Simulation summary

Within HSE06 ΔSCF on r²SCAN geometries, a Si dopant on a B site next to a vacancy on the N sublattice in cubic BN (charge -2, atom: N with 3 B at 1.52 to 1.53 Å and 1 Si at 2.04 Å, 2.0 Å from the defect) (remark: such values missed their lab check) is found to have a N 1s core-level shift relative to the perfect crystal of -2.42 eV.
Within r²SCAN ΔSCF on r²SCAN+rVV10 geometries, a Si atom (in Cl3Si; bonded to 3 Cl, and to O of the surface) of the adsorbed product of the step O-SiMe3* + SiCl4 → O-SiCl3* + SiMe3Cl (earlier: SiMe3(NMe2) binds at O-H and loses NMe2 as HNMe2) on OH-terminated α-cristobalite SiO2(101) bearing 4.9 single Si–OH groups per square nanometer (coverage 0.61 × 10¹⁴ cm⁻²) (remark: its lab check passed, but had no case like this; the product may have lower forms) is found to have a binding energy Eb of the silicon 2p3/2 level with respect to the vacuum level of the surface without adsorbates (calibrated to one measured line) of 109.59 eV, a ΔBE(Si 2p3/2) vs. the substrate peak of 0.94 eV, an initial-state Si 2p3/2 chemical shift referenced to the substrate signal of 1.31 eV and a final-state (screening) contribution to the Si 2p3/2 binding energy shift from the substrate line of -0.37 eV.
Within CCSD(T)//ωB97X-D3(BJ), gaseous FeOF (name: fluorooxoiron) (remark: not checked against measurements) is found to have an E(neutral) − E(anion) at the anion's equilibrium geometry of 2.34 eV.
Within r²SCAN+rVV10, the reaction GeH4 → GeH3* + H* on Cl/Si0.5Ge0.5(100)-(2×1) (two Cl per dimer, one on each atom) (in-plane cell area 1.22 nm²) (remark: not checked against measurements; one random arrangement of the alloy) is found to have a ΔE, separated reactants → adsorbed products of 0.32 eV.
Within RPBE on r²SCAN geometries, diffusion of interstitial Cu in B2Nb (P6/mmm) (remark: not checked against measurements) is found to have a barrier to migration parallel to the (001) plane of 2.74 eV, an Em (3D) of 2.85 eV, a highest saddle-point energy along the Cu diffusion path relative to bulk Cu of 8.79 eV, an E_int − E_min, with E_int for the true interstitial and E_min for the lowest-energy form, on a host site of 2.59 eV and an activation energy for migration as a true interstitial, with no stop on a host atom's site of 0.16 eV.
Within DFT (r2SCAN), an O atom (bonded to 3 In; 3.83 Å from the defect) at interstitial H (charge -1; as a hydroxyl; nearest metals Zn at 2.4 Å, Ga at 2.5 Å, Ga at 2.6 Å, In at 2.8 Å and Ga at 2.8 Å) in amorphous multicomponent oxide with In, Ga and Zn cations in a mole ratio of 2:1:2 (remark: not checked against measurements; a learned potential made the glass; the structure isn't a minimum in HSE06; it may ionize in a larger cell; metals trap two of the electrons, and in HSE06 such forms are almost never as stable as charge +1; includes a lasting rearrangement of the glass; without the cell's charged background, about 0.2 eV higher per unit of positive charge; with the core hole its sign may differ) is found to have an initial-state O 1s core-level shift (CLS) from the mean O binding energy in the defect-free film of -0.38 eV and an initial-state contribution to the O 1s binding energy shift, referenced to the same atom with no defect present of -0.02 eV.
Within HSE06 at r²SCAN's lattice, Mg on Si's site next to O on N's site in β-Si3N4 (P63/m) (charge -1, Cs symmetry) is found to have an interatomic distance d_O–Si from the defect O, averaged over 2 adjacent Si atoms of 1.684 Å.
Within RPBE//rev-vdW-DF2, the dissociation of WO((CH3)3CN)* into W((CH3)3CN)* and O* on the W(110) surface (remark: this method puts whole depositions too far uphill; a bond is so stretched that an adsorbate may be little more than its pieces; a ligand is bound by another atom than usual) is found to have an energy change of the surface reaction, each species adsorbed on its own of 0.06 eV.
The 12 O atoms (those within 4 Å of the defect) at an O vacancy (charge 0; the missing O was bonded to 1 In, 1 Ga and 1 Zn; nearest metals Ga at 1.5 Å, In at 1.7 Å, Zn at 2.0 Å, Ga at 3.1 Å and Zn at 3.5 Å) in amorphous In-Ga-Zn oxide (In:Ga:Zn = 2:1:1) was studied in DFT (r2SCAN) (remark: not checked against measurements; a learned potential made the glass), where its mean initial-state O 1s core-level shift (CLS) in binding energy vs. the same atoms without the defect equals 0.01 eV.
Within DFT (r2SCAN), interstitial Na in amorphous La2O3 (EF = Eg/2 above the VBM) (remark: not checked against measurements; a learned potential made the glass) is found to have an energetically favoured charge state of 1 e.
Within r²SCAN+rVV10, a C atom (in C4H10AlO; bonded to H, O and 2 C) of reacted AlMe2(OiPr) (split into C4H10AlClO (with Cl from the slab, with no bond to the surface) and CH3 (on Si)) on Cl–Si(100)(2×1) with one Si–Cl bond per dimer atom (coverage 0.85 × 10¹⁴ cm⁻²) (remark: other products may be lower) is found to have a r(C-H) of 1.10 Å, a r(C-O) of 1.42 Å, a d(C–C) of 1.52 Å and a z − z(top heavy atom of the adsorbate-free surface) of 2.7 Å.
isolated Pb atom on a suspended pristine 1T-HfS2 monolayer was studied in HSE06+rVV10 on r²SCAN+rVV10 geometries (remark: the same calculation in r2SCAN+rVV10 missed its lab check; may not be converged), where its energy of the transition state for crossing the sheet, with the free atom as zero equals 3.01 eV.
Within TASK, rock-salt CTi (remark: not checked against measurements) is found to have a ρ₀λ figure of merit in the constant-mean-free-path approximation of 23.4 ×10⁻¹⁶ Ω m².
zinc- and zirconium-codoped wurtzite AlN, with 8.33% and 8.33% of cation sites occupied, respectively ((0001) film, εxx = εyy = -1%, single SQS cell (Al40Zn4Zr4N48), single ferroelectric domain) was studied in DFT (r2SCAN) (remark: the same calculation in r2SCAN+rVV10 missed its lab check), where its out-of-plane d33,f of a substrate-clamped film equals 4.33 pm/V.
the gas-phase reaction TiCl4(AsH3) → TiCl4 + AsH3 was studied in ωB97M(2)//PBE0-D3(BJ) (remark: not checked against measurements), where its bond dissociation enthalpy (BDE) at 298 K equals 7.1 kJ mol⁻¹.
Within r²SCAN on HSE06 geometries, W on Hf's site in monoclinic HfO2 (P21/c) (charge +1, spin 1/2, about C1 symmetry, nucleus: O with 1 W at 2.08 Å and 3 Hf at 2.19 to 2.31 Å, 2.08 Å from the atom with the most spin, mean of 2 alike) is found to have a ¹⁷O nuclear quadrupole coupling e²Qq/h of -2.60 MHz and a net spin within the atom's Voronoi cell of 0.038 electrons.
An O atom (bonded to 2 In, 1 Ga and 1 Zn at 1.84 to 2.42 Å) in a-InGaZnO4 (cooling rate 270 K/ps) (undefected host, quenched structure no. 3) was studied in LAK on r²SCAN geometries (remark: such values missed their lab check; a learned potential made the glass), where its ¹⁷O QCC (C_Q) equals 4.82 MHz.
thermal atomic layer deposition of Rh on Rh(211) from Rh(CH2CHCH2)(CO)2 and H2, with Rh(CH2CHCH2)(CO)2 dosed first (doses: 10 Pa for 2 s then 100 Pa for 10 s, with 5 s purges) was studied in a mean-field microkinetic model on optB88-vdW//rev-vdW-DF2 (worse than guessing on published processes) (remark: this model missed its lab check; every site acts as a step edge in the model; the precursor already loosens a ligand as it lands; the model has no sink for the precursor's carbon, so any that stays limits growth; the window has gaps), where its bottom of the ALD process temperature window, scan of 50–400 °C equals 50 °C.
An O atom (neighbours In at 2.21 Å (which has 6 O), In at 2.28 Å (6 O), In at 2.30 Å (5 O), In at 2.32 Å (4 O); 2.46 Å from the defect) at an O vacancy holding one H (charge 0; as H on metal; the missing O was bonded to 3 In; nearest metals In at 1.6 Å, In at 2.1 Å, In at 2.4 Å, In at 3.1 Å and In at 3.8 Å) in In2O3 with an amorphous structure was studied in LAK on r²SCAN geometries (remark: a learned potential made the glass; this form is never the stable one in HSE06), where its atomic s spin population ρs in the PAW sphere equals 0.005 electrons and its np↑ − np↓ within the atomic PAW sphere equals 0.057 electrons.
HBr adsorbed on the clean Mo(110) surface (coverage 0.89 per nm², reacted: split into Br (on Mo) and H (on Mo), 1 Br-H bond opened) was studied in r²SCAN+rVV10 (remark: this method missed its lab check; other products may be lower), where its reaction energy for chemisorption from the gas, with reaction at the surface (negative = exothermic) equals -3.37 eV.
the reaction CH3CH* → CH3* + CH* on Ni(111) was studied in optB88-vdW//rev-vdW-DF2 (remark: not checked against measurements), where its energy change of the surface reaction, each species adsorbed on its own equals -0.02 eV.
Within HSE06 on r²SCAN geometries, the (110) antiphase boundary in CSi (F-43m) (laterally shifted from the ideal geometry, n = 10×10²⁰ cm⁻³) (remark: not checked against measurements; the cell has little or no gap) is found to have a fault energy per unit area of 2194 mJ/m².
The reaction [C2H3O2]* + MoCl5 → Cl* + [C2H3O2]MoCl4* at a full inhibitor layer of acetic acid (bound by AcOH + OH* → C2H3O2* + H2O; 5.6 per nm²) on Cu2O(100) with 5.6×10¹⁴ cm⁻² bridging OH (copper native oxide model) (lateral cell area 1.43 nm², under 10 Pa of gas) was studied in transition-state theory on optB88-vdW//r²SCAN+rVV10 (remark: not checked against measurements; from a constrained structure, not a true saddle; its electronic state is in doubt; the product can fall back, so it assumes a further step that takes 1 s; the top may be a constrained point on the way into the layer; with estimated vibrations), where its log10 of the net turnover frequency in s⁻¹ at 250 °C, neglecting competing reactions equals -6.1, its log10 of the net turnover frequency in s⁻¹ at 400 °C, neglecting competing reactions equals -7.7 and its log10 of the net turnover frequency in s⁻¹ at 550 °C, neglecting competing reactions equals -8.6.
Within rev-vdW-DF2//r²SCAN+rVV10, the removal of one surface atom as Ge(g) on Ge(100)-p(2×2) + 6.3 O/nm², adsorbed on the bare buckled-dimer surface (1.28 nm² slab cell) (remark: not checked against measurements; a rebuilt layer, which a real surface needn't reach; an upper bound) is found to have a minimum removal energy over the sites sampled, any ligands coming from the surface of 4.64 eV.
Within PBE0-D3(BJ)//ωB97X-D3(BJ), the gas-phase dissociative ionization e⁻ + ZnCl(StBu) → ZnCl⁺ + StBu + 2 e⁻ (remark: not checked against measurements) is found to have a thermodynamic energy threshold E_thr at 0 K of 12.29 eV.
A C dopant on an Al site in α-Al2O3 (charge +2, spin 1/2, about C1 symmetry, nucleus: Al with 6 O at 1.85 to 1.97 Å, 3.36 Å from the atom with the most spin) was studied in PBEsol on HSE06 geometries (remark: the isotropic part lacks core polarization), where its a_iso(²⁷Al) equals -5.56 MHz and its ²⁷Al anisotropic hyperfine constant b (A∥ = a + 2b) equals 0.51 MHz.
O2 adsorbed on hydroxylated wurtzite ZnO(0001) with 5.6 bridging OH per nm² (molecular adsorption, coverage 0.92 nm⁻²) was studied in r²SCAN+rVV10 (remark: not checked against measurements; the slab has an unscreened polarization field), where its adsorbate binding energy Eb (more negative = stronger binding) equals -0.22 eV.
Within hybrid DFT (HSE06), F on O's site in amorphous Ga-Zn oxide (Ga:Zn = 1:5) (at an O site originally bonded to Ga at 1.82 Å, Zn at 1.96 Å, Zn at 2.02 Å, Zn at 2.38 Å) (remark: a learned potential made the glass; not checked against measurements; one site in one model) is found to have an energy of the oxygen vacancy filling reaction with half a molecule of F2 (defect charge 0 unfilled and +1 filled, Fermi level at the conduction band minimum, negative if favoured) of -3.73 eV and an energy of the oxygen vacancy filling reaction with half a molecule of F2 (defect charge +2 unfilled and +1 filled, Fermi level at the conduction band minimum, negative if favoured) of -5.23 eV.
gaseous GaHEt2 (name: diethylhydridogallium) was studied in CCSD(T)//ωB97X-D3(BJ), where its IP_vert equals 9.23 eV.
A suspended (110)-oriented film, 1.09 nm in thickness, of Ir (Fm-3m) (8 atomic planes, ordered array of 9.5 Cl adatoms per nm² on the upper surface, at 300 K, current flow in the [1-10] direction) was studied in DFT (r2SCAN) (remark: not checked against measurements; magnetic here, unlike the bulk, perhaps spuriously; functionals differ widely on its moments; the adsorbed atoms are so close that they probably repel and overlap), where its Sharvin conductance per unit width with EF shifted by -0.2 eV equals 19.3 G₀/nm, its Sharvin conductance per unit width with EF shifted by -0.1 eV equals 18.9 G₀/nm, its Sharvin conductance per unit width with EF shifted by +0.1 eV equals 21.1 G₀/nm and its Sharvin conductance per unit width with EF shifted by +0.2 eV equals 21.8 G₀/nm.
Within rev-vdW-DF2, β1-Ni3Si is found to have a mean atomic volume of 10.7 Å3/atom.
a water interstitial (H2O or 2 OH) in amorphous In-Ga-Zn oxide of atomic ratio In:Ga:Zn = 3:2:1 (at a site beside a void where it rests at charge 0 as two hydroxyls, with O bonded to Ga at 1.88 Å, In at 2.24 Å, and O bonded to Ga at 1.98 Å, In at 2.19 Å, In at 2.37 Å) was studied in HSE06 (relaxed in HSE06) (remark: a learned potential made the glass; not checked against measurements, and a related check on crystals missed; one site in one model), where its E_2OH − E_molecule equals -0.83 eV.